Calculated properties

## intermetallic Ta₃W₂Mo (#156)
PET-OMat-S (machine-learned potential) results
mean atomic volume: 17.0 A^3/atom

## intermetallic ZrTiSn (#189)
r2SCAN meta-GGA results
mean atomic volume: 20.9 A^3/atom

## Ga₃AlAs₃Sb (#8)
r2SCAN meta-GGA results
mean atomic volume: 24.3 A^3/atom

## intermetallic LaScCu₃Ni (#156)
DFT (PBEsol) results
mean atomic volume: 17.2 A^3/atom

## intermetallic TiMo (#59)
PET-OMAD-S (machine-learned potential) results
mean atomic volume: 15.5 A^3/atom

## hafnium zirconium chloride (HfZr₃Cl₈) (#8)
MACE-MPA-0+D3(BJ) (machine-learned potential) results
mean atomic volume: 22.9 A^3/atom

## cesium thallium vanadium selenide (Cs₂TlVSe₄) (#121)
DFT (PBEsol) results
mean atomic volume: 34.0 A^3/atom

## intermetallic Nb₄AgAu₃In₄ (#44)
r2SCAN meta-GGA results
mean atomic volume: 18.8 A^3/atom

## KAuCdS2 (P2/c)
DFT (PBEsol) results
mean atomic volume: 25.3 A^3/atom

## SnGe7C2 (I-4m2)
DFT (PBEsol) results
mean atomic volume: 19.0 A^3/atom

## gold cobalt sulfide (AuCoS₂) (#194)
DFT (PBEsol) results
mean atomic volume: 16.3 A^3/atom

## RhIn2 (Fm-3m)
r2SCAN meta-GGA results
mean atomic volume: 21.0 A^3/atom